Compound, Space group, System, Method, Remark, Surface energy per unit area [J m-2]
In₃ScY₂Se₆, C2/m, "(010)-oriented surface, 6.0 Å film", HSE06, -, 0.69
RhIr, Pmmn, "(110)-oriented surface, 8.8 Å film", HSE06, doubtful: it includes the strain energy of another functional's geometry, 2.57
Ba4TeI4, C2/m, "(010) surface, 7.3 Å film", BEEF-vdW, doubtful: it includes the strain energy of another functional's geometry, 0.34
Ru₂Cr, C2/m, "(100)-oriented surface, 13.9 Å film", r²SCAN, -, 2.85
Rh3CoGa4, P4/mmm, "(110) surface, 10.5 Å film", r²SCAN, doubtful, 1.45
SrScAs, I4/mmm, "(100) surface, 6.6 Å film", r²SCAN, -, 0.85
SnInAu₂, Pmmn, "(100)-oriented surface, 8.5 Å film", HSEsol, doubtful: it includes the strain energy of another functional's geometry, 0.89
MnFe4, R-3m, "(0001) surface, 12.1 Å film", MEAM (force field), -, 2.45
Hf₃MgN, Cmcm, "(110)-oriented surface, 6.3 Å film", PET-OMAD-S (machine-learned potential), -, 1.93
Rb2KRhF6, Fm-3m, "(110) surface, 12.6 Å film", r2SCAN+D3(BJ), -, 0.46
ordered In₀.₆Al₀.₄As₀.₈Sb₀.₂, Imm2, "(010)-oriented surface, 8.5 Å film", r2SCAN+SOC, doubtful: it includes the strain energy of another functional's geometry, 0.62
RhZr₄Ge, I422, "(100)-oriented surface, 9.8 Å film", SevenNet-0 (machine-learned potential), -, 1.94
GaCu₂AsSe₄, I4̄2m, "(100)-oriented surface, 5.7 Å film", r2SCAN+D3(BJ)+SOC, doubtful: it includes the strain energy of another functional's geometry, 0.62
cubic Rb3Bi, Fm-3m, "(110) surface, 9.5 Å film", MS-PBEl, doubtful: it includes the strain energy of another functional's geometry, 0.20
CaPbO3, Pnma, "(100) surface, 11.8 Å film", MACE-MPA-0 (machine-learned potential), -, 0.90
Al₃Cu₂Co, P3m1, "(112̄0)-oriented surface, 8.2 Å film", vdW-DF-cx, doubtful: it includes the strain energy of another functional's geometry, 1.82
Al₅CuNi₄, P4/mmm, "(110)-oriented surface, 8.2 Å film", HSE12, doubtful: it includes the strain energy of another functional's geometry, 1.68
NiCu3, I4/mmm, "(100) surface, 5.3 Å film", r²SCAN, -, 2.03
CdK₂Rb₂P₂, R3̄m, "(112̄0)-oriented surface, 11.6 Å film", r2SCAN+D3(BJ), -, 0.34
MgHf3Pt2, Pmc21, "(010) surface, 8.0 Å film", GGA-PBEsol, -, 1.67
Cd5SSe2Te2, Cm, "(010) surface, 4.4 Å film", HISS, doubtful: it includes the strain energy of another functional's geometry, 0.26
CoRhHfSc, F4̄3m, "(110)-oriented surface, 6.7 Å film", GGA-PBEsol, -, 1.81
GaNiPtSc, P6₃mc, "(101̄0)-oriented surface, 7.2 Å film", HSE06, doubtful: it includes the strain energy of another functional's geometry, 1.97
ordered ZnS₀.₂₅Se₀.₅Te₀.₂₅, R3m, "(112̄0)-oriented surface, 6.0 Å film", rev-vdW-DF2, doubtful: it includes the strain energy of another functional's geometry, 0.44